Computed values

- RuSn4 (Ccce), (010) surface, 11.8 Å film: HSE06 calculated electronic band gap 0.00 eV
- Fr1 O4 Rb1 (C2/m, #12): PBEsol lowest optical phonon frequency at Γ (imaginary shown as negative) 54.49 1/cm
- Mo1 Ta6 (R-3m, #166): HSE06 electronic density of states near the Fermi level (within about 0.4 eV) 0.912 states/eV per atom
- Pb3 Se3 Sn1 Te1 (Amm2, #38), neutral Pb-on-Sn antisite defect (Pb_Sn), 32-atom simulation cell, with respect to the elemental phases: HSE06 (remark: doubtful: it includes the strain energy of another functional's geometry) energy of formation -0.42 eV
- Ba1 I1 Te1 (Immm, #71): SevenNet-0 (machine-learned potential) volume 45.0 A^3/atom
- Si4 Ti1 V1 (C2/m, #12): HSE06 electronic density of states near the Fermi level (within about 0.4 eV) 0.307 states/eV per atom
- Nb2 Rh1 S6, nanosheet: HSE06 electron work function 6.30 eV
- Ag1 Cu1 In2 Te4 (I-42m, #121): HSE06 orientationally averaged effective hole mass (harmonic average) 0.185 m_e